Compound	Space group	Case	Theory	Remark	Result
BaPdSn₃	I4mm, no. 107	-	HSE06	-	density of states within about 0.2 eV of the Fermi energy 0.301 states/eV per atom
ScAuAg	I4mm, no. 107	(110) face, 9.9 Å film	r²SCAN+SOC	-	density of states within about 0.2 eV of the Fermi energy 0.575 states/eV per atom
Ca₃Mg₄Y₂	P3̄m1, no. 164	(0001) face, 10.2 Å film	HISS	doubtful	density of states within about 0.2 eV of the Fermi energy 0.849 states/eV per atom
Sc₄ZrZn	P4/mmm, no. 123	(110) face, 6.8 Å film	HISS	-	density of states within about 0.2 eV of the Fermi energy 1.244 states/eV per atom
Pt₅NiGeSi₂	Amm2, no. 38	(010) face, 11.5 Å film	PBEsol	-	density of states within about 0.2 eV of the Fermi energy 0.285 states/eV per atom
Hf2Zr2CN	Cmmm	(100) surface, 15.1 Å film	PBEsol	-	density of states within about 0.2 eV of the Fermi energy 0.637 states/eV per atom
Ti₂PSe₂	R3̄m, no. 166	freestanding sheet, 3 layers	rVV10	-	density of states within about 0.2 eV of the Fermi energy 0.434 states/eV per atom
SmNi₂Ge₂	I4/mmm, no. 139	(100) face, 4.1 Å film	HSE06	-	density of states within about 0.2 eV of the Fermi energy 0.295 states/eV per atom; spin polarization P close to the Fermi level 31.36 %